Simulation summary

Task: estimate the harmonic transition-state theory on rev-vdW-DF2 result for the reaction CH3OH* → CH3* + OH* on Rh(211) precovered with 1.7 acac per nm² (1.78 nm² cell, acac: acetylacetonate) (remark: this method missed its lab check on clean surfaces' barriers).
Answer: log₁₀ of the forward rate constant k_f (s⁻¹) at 200 °C -3.4, log₁₀ of the forward rate constant k_f (s⁻¹) at 300 °C -0.5, log₁₀ of the forward rate constant k_f (s⁻¹) at 400 °C 1.5, log10 k_b (s⁻¹ per site, unit coverages) at 300 °C -7.0 and log10 of the reactive sticking probability at 300 °C, assuming no blocking by the layer -8.3

Q: What does harmonic transition-state theory on r2SCAN+rVV10//rev-vdW-DF2 give for SiBr2I* → SiBrI* + Br* on the Si/Ti-terminated C54-TiSi2(131) surface (lattice parameters a < b < c) (remark: the same calculation in rev-vdW-DF2 missed its lab check on barriers)?
A: The log₁₀ of the forward rate constant k_f (s⁻¹) at 200 °C is 10.7, the log₁₀ of the forward rate constant k_f (s⁻¹) at 300 °C is 11.0 and the log₁₀ of the forward rate constant k_f (s⁻¹) at 400 °C is 11.3.

Task: estimate the harmonic transition-state theory on RPBE//rev-vdW-DF2 result for HCO* → CH* + O* on Al/Co-terminated CoAl(110) with 3.3 preadsorbed Al(CH3) per nm² (lateral cell area: 0.91 nm²) (remark: the program warned about an electronic state).
Answer: log₁₀ of the forward rate constant k_f (s⁻¹) at 200 °C 8.5, log₁₀ of the forward rate constant k_f (s⁻¹) at 300 °C 9.3, log₁₀ of the forward rate constant k_f (s⁻¹) at 400 °C 9.8 and log10 k_b (s⁻¹ per site, unit coverages) at 300 °C 1.7

Task: estimate the harmonic transition-state theory on rev-vdW-DF2 result for the reaction Ru(chd)* → Ru(cyclo[CH2CHCHCHCHCH])* + H* on Ru(10-15) precovered with 13.3 O per nm² (1.35 nm² cell, chd: 1,3-cyclohexadiene) (remark: this method missed its lab check on clean surfaces' barriers; the layer rearranges into a higher form than its reference, and a lower one may exist; the barrier may be too high, as the path starts above the reactants' lowest state; the search may have missed a lower arrangement of the layer; the barrier may be too low, as DFT didn't follow the whole path).
Answer: log₁₀ of the forward rate constant k_f (s⁻¹) at 200 °C 5.7, log₁₀ of the forward rate constant k_f (s⁻¹) at 300 °C 7.1, log₁₀ of the forward rate constant k_f (s⁻¹) at 400 °C 8.1 and log10 k_b (s⁻¹ per site, unit coverages) at 300 °C 12.5

Task: estimate the harmonic transition-state theory on RPBE//rev-vdW-DF2 result for the reaction Cu(C2H5)* + H* → Cu* + C2H6* on Al/Cu-terminated θ-CuAl2(101).
Answer: log₁₀(k_1/s⁻¹), forward step, per site with θ = 1 for each adsorbed reactant, T = 200 °C 2.9, log₁₀(k_1/s⁻¹), forward step, per site with θ = 1 for each adsorbed reactant, T = 300 °C 4.8, log₁₀(k_1/s⁻¹), forward step, per site with θ = 1 for each adsorbed reactant, T = 400 °C 6.1 and log10 k_b (s⁻¹ per site, unit coverages) at 300 °C -2.6

Q: What does harmonic transition-state theory on optB88-vdW//rev-vdW-DF2 give for cyclo[C(CH2CH3)(SiI2)CHCHCHCH]* dissociating to (EtCp)* + SiI2* on the nickel/silicon-terminated NiSi(010) surface (axes b < a < c) (remark: the same calculation in rev-vdW-DF2 missed its lab check on barriers; a lower path, on which other bonds change too, may exist; only an estimate, as no saddle converged)?
A: The log₁₀ of the forward rate constant k_f (s⁻¹) at 200 °C is 1.9, the log₁₀ of the forward rate constant k_f (s⁻¹) at 300 °C is 4.1, the log₁₀ of the forward rate constant k_f (s⁻¹) at 400 °C is 5.6 and the log10 k_b (s⁻¹ per site, unit coverages) at 300 °C is -0.1.

Task: estimate the harmonic transition-state theory on optB88-vdW//rev-vdW-DF2 result for the reaction Al(CH3CH(CH2)CH3)2(dmap)* → Al(CH3CH(CH2)CH3)(dmap)* + CH3CH(CH2)CH3* on Al-terminated Ni2Al3(10-11) (dmap: 1-dimethylamino-2-propoxide) (remark: the same calculation in rev-vdW-DF2 missed its lab check on barriers).
Answer: log₁₀ of the forward rate constant k_f (s⁻¹) at 200 °C 7.4, log₁₀ of the forward rate constant k_f (s⁻¹) at 300 °C 8.3, log₁₀ of the forward rate constant k_f (s⁻¹) at 400 °C 8.9, log10 k_b (s⁻¹ per site, unit coverages) at 300 °C 0.7 and log10 of the reactive sticking coefficient at 300 °C 0.0

Q: What does harmonic transition-state theory on optB88-vdW//rev-vdW-DF2 give for the reaction Ir(MeCp)(chd)* + O* → Ir(chd)* + cyclo[C(CH3)(O)CHCHCHCH]* on Ir(111) precovered with 7.4 O per nm² (1.61 nm² cell, chd: 1,3-cyclohexadiene) (remark: the same calculation in rev-vdW-DF2 missed its lab check on clean surfaces' barriers; an adsorbed state may be short-lived; the path may rise further; only an estimate, as no saddle converged; may be too fast, as any rise to the separated fragments isn't counted)?
A: The log₁₀(k_1/s⁻¹), forward step, per site with θ = 1 for each adsorbed reactant, T = 200 °C is -6.0, the log₁₀(k_1/s⁻¹), forward step, per site with θ = 1 for each adsorbed reactant, T = 300 °C is -2.5 and the log₁₀(k_1/s⁻¹), forward step, per site with θ = 1 for each adsorbed reactant, T = 400 °C is -0.1.

Q: What does harmonic transition-state theory on RPBE//rev-vdW-DF2 give for the reaction CH3CH2I* → C2H5* + I* on Mo(110) precovered with 4.5 N(CH3)2 per nm² (1.12 nm² cell) (remark: the program warned about an electronic state; the layer rearranges into a higher form than its reference, and a lower one may exist; the barrier may be too low, as DFT didn't follow the whole path; the reactant is unbound in this method, so this means little)?
A: The log₁₀ of the forward rate constant k_f (s⁻¹) at 200 °C is 12.9, the log₁₀ of the forward rate constant k_f (s⁻¹) at 300 °C is 13.0 and the log₁₀ of the forward rate constant k_f (s⁻¹) at 400 °C is 13.0.

Q: What does harmonic transition-state theory on r2SCAN+rVV10//rev-vdW-DF2 give for CH3N(CH3)CHCH(a) → CH3N(CH2)CHCH(a) + H(a) on CoSi2(110)-Co/Si (remark: the same calculation in rev-vdW-DF2 missed its lab check on barriers)?
A: The log₁₀ of the forward rate constant k_f (s⁻¹) at 200 °C is 3.6, the log₁₀ of the forward rate constant k_f (s⁻¹) at 300 °C is 5.1, the log₁₀ of the forward rate constant k_f (s⁻¹) at 400 °C is 6.2 and the log10 k_b (s⁻¹ per site, unit coverages) at 300 °C is 5.5.

Task: estimate the harmonic transition-state theory on r2SCAN+rVV10//rev-vdW-DF2 result for the reaction H2* → 2 H* on Al/Sc-terminated Al3Sc(111) precovered with 8.6 CH3 per nm² (1.16 nm² cell) (remark: the same calculation in rev-vdW-DF2 missed its lab check on clean surfaces' barriers).
Answer: log₁₀ of the forward rate constant k_f (s⁻¹) at 200 °C 4.4, log₁₀ of the forward rate constant k_f (s⁻¹) at 300 °C 5.3, log₁₀ of the forward rate constant k_f (s⁻¹) at 400 °C 5.9, log10 k_b (s⁻¹ per site, unit coverages) at 300 °C 4.0 and log10 of the reactive sticking probability at 300 °C, assuming no blocking by the layer -6.2

Q: What does harmonic transition-state theory on r2SCAN+rVV10//rev-vdW-DF2 give for the reaction SiBr2Cl* → SiBrCl* + Br* on Mo/Si-terminated tetragonal MoSi2(110) (remark: the same calculation in rev-vdW-DF2 missed its lab check on barriers)?
A: The log₁₀ of the forward rate constant k_f (s⁻¹) at 200 °C is 10.6, the log₁₀ of the forward rate constant k_f (s⁻¹) at 300 °C is 11.0, the log₁₀ of the forward rate constant k_f (s⁻¹) at 400 °C is 11.2 and the log10 k_b (s⁻¹ per site, unit coverages) at 300 °C is 8.7.

Task: estimate the harmonic transition-state theory on optB88-vdW//rev-vdW-DF2 result for AlHF2(a) → AlF2(a) + H(a) on RuAl(110)-Al/Ru (remark: the same calculation in rev-vdW-DF2 missed its lab check on barriers).
Answer: log₁₀ of the forward rate constant k_f (s⁻¹) at 200 °C 11.4, log₁₀ of the forward rate constant k_f (s⁻¹) at 300 °C 11.8, log₁₀ of the forward rate constant k_f (s⁻¹) at 400 °C 12.1 and log10 of the reactive sticking coefficient at 300 °C 0.0

Q: What does harmonic transition-state theory on RPBE//rev-vdW-DF2 give for the reaction SiH3CH3* → CH3* + SiH3* on Si-terminated IrSi(011) (axes b < a < c) precovered with 4.4 PF3 per nm² (lateral cell area: 1.57 nm²) (remark: the reactant is unbound in this method, so this means little)?
A: The log₁₀ of the forward rate constant k_f (s⁻¹) at 200 °C is -20.4, the log₁₀ of the forward rate constant k_f (s⁻¹) at 300 °C is -15.0 and the log₁₀ of the forward rate constant k_f (s⁻¹) at 400 °C is -11.3.

Task: estimate the harmonic transition-state theory on RPBE//rev-vdW-DF2 result for CH2(a) → CH(a) + H(a) on Ti5Si3(0001)-Si/Ti (remark: the program warned about an electronic state).
Answer: log₁₀ of the forward rate constant k_f (s⁻¹) at 200 °C 8.2, log₁₀ of the forward rate constant k_f (s⁻¹) at 300 °C 9.0, log₁₀ of the forward rate constant k_f (s⁻¹) at 400 °C 9.5 and log10 k_b (s⁻¹ per site, unit coverages) at 300 °C 0.0

Task: estimate the harmonic transition-state theory on RPBE//rev-vdW-DF2 result for the reaction Al(C2H5)2(dmap)* → Al(C2H5)(dmap)* + C2H5* on Al-terminated NiAl(100) (dmap: 1-dimethylamino-2-propoxide) (remark: no saddle was found on the path).
Answer: log₁₀ of the forward rate constant k_f (s⁻¹) at 200 °C 12.9, log₁₀ of the forward rate constant k_f (s⁻¹) at 300 °C 13.0, log₁₀ of the forward rate constant k_f (s⁻¹) at 400 °C 13.1, log10 k_b (s⁻¹ per site, unit coverages) at 300 °C 3.5 and log10 of the reactive sticking coefficient at 300 °C -3.2

Q: What does harmonic transition-state theory on RPBE//rev-vdW-DF2 give for Cl migration from CuCl* onto adsorbed Al(CH3CH(CH2)CH3)2, leaving Al(CH3CH(CH2)CH3)2Cl* and Cu*, at the Al/Cu-terminated η2-CuAl(001) surface with axes b < c < a?
A: The log₁₀(k_1/s⁻¹), forward step, per site with θ = 1 for each adsorbed reactant, T = 200 °C is 9.2, the log₁₀(k_1/s⁻¹), forward step, per site with θ = 1 for each adsorbed reactant, T = 300 °C is 9.8, the log₁₀(k_1/s⁻¹), forward step, per site with θ = 1 for each adsorbed reactant, T = 400 °C is 10.3 and the log10 k_b (s⁻¹ per site, unit coverages) at 300 °C is 10.9.

Q: What does harmonic transition-state theory on RPBE//rev-vdW-DF2 give for the reaction Hf(cyclo[CCHCHCHCH])(NH)* → Hf(NH)* + cyclo[CCHCHCHCH]* on Hf/N-terminated HfN(100) (remark: a much lower path may exist; DFT didn't follow the whole path; the saddle is mainly another motion than the bond's breaking)?
A: The log₁₀ of the forward rate constant k_f (s⁻¹) at 200 °C is -14.7, the log₁₀ of the forward rate constant k_f (s⁻¹) at 300 °C is -9.9, the log₁₀ of the forward rate constant k_f (s⁻¹) at 400 °C is -6.6 and the log10 k_b (s⁻¹ per site, unit coverages) at 300 °C is 4.0.

Q: What does harmonic transition-state theory on r2SCAN+rVV10//rev-vdW-DF2 give for the reaction Zn(iPr-amd)(C2H5)* → Zn(iPr-amd)* + C2H5* on Co(0001) (iPr-amd: N,N'-diisopropylacetamidinate) (remark: the same calculation in rev-vdW-DF2 missed its lab check on barriers)?
A: The log₁₀ of the forward rate constant k_f (s⁻¹) at 200 °C is 8.0, the log₁₀ of the forward rate constant k_f (s⁻¹) at 300 °C is 8.7, the log₁₀ of the forward rate constant k_f (s⁻¹) at 400 °C is 9.2, the log10 k_b (s⁻¹ per site, unit coverages) at 300 °C is 5.7 and the log10 of the reactive sticking coefficient at 300 °C is 0.0.